* rhombohedral ordered Mg₀.₆Zn₀.₄O in R3̄m, no. 166: DFT (PBEsol) lattice constant a 3.000 Å, lattice constant c 36.53 Å, density 4.962 g/cm³, mean distance to the nearest neighbour 2.109 Å
* trigonal ScTlMo₂O₈ in P3̄m1, no. 164, +1.2% uniaxial strain along [0001]: DFT (PBEsol) lattice constant a 5.799 Å, lattice constant c 7.435 Å, density 4.365 g/cm³, mean distance to the nearest neighbour 1.887 Å, shortest distance from Mo to its first shell of neighbours 1.726 Å, longest distance from Mo to its first shell of neighbours 1.782 Å
* PbMnCl6 in Pmma: rVV10 lattice constant a 6.444 Å, lattice constant b 10.76 Å, lattice constant c 6.160 Å, density 3.693 g/cm³, mean distance to the nearest neighbour 2.597 Å
* orthorhombic Sr₂ZrTiO₆ in Pmm2, no. 25: DFT (PBE) lattice constant a 4.060 Å, lattice constant b 8.034 Å, lattice constant c 4.179 Å, density 4.998 g/cm³, mean distance to the nearest neighbour 2.094 Å
* Zn2SSe in P3m1: DFT-LDA lattice constant a 3.839 Å, lattice constant c 6.317 Å, density 4.981 g/cm³, mean distance to the nearest neighbour 2.327 Å, shortest distance from S to its first shell of neighbours 2.297 Å, longest distance from S to its first shell of neighbours 2.329 Å
* GeSi2O6 in C222: DFT (PBEsol) lattice constant a 5.132 Å, lattice constant b 9.031 Å, lattice constant c 5.657 Å, density 2.847 g/cm³, mean distance to the nearest neighbour 1.627 Å, shortest distance from Ge to its first shell of neighbours 1.730 Å
* orthorhombic Hf₂ZrC₃ in Immm, no. 71: DFT (PBEsol) lattice constant a 3.272 Å, lattice constant b 4.627 Å, lattice constant c 9.817 Å, density 10.82 g/cm³, mean distance to the nearest neighbour 2.305 Å
* HfWSbP in Imm2: DFT (PBE) lattice constant a 3.424 Å, lattice constant b 3.654 Å, lattice constant c 12.08 Å, density 11.31 g/cm³, mean distance to the nearest neighbour 2.585 Å, shortest distance from Sb to its first shell of neighbours 2.766 Å